Computed values

* Sn₂MoNbS₅Se₃ (Cm, #8): PET-OMat-S (machine-learned potential) (remark: doubtful: it includes the strain energy of another functional's geometry) E_f -0.5 eV atom⁻¹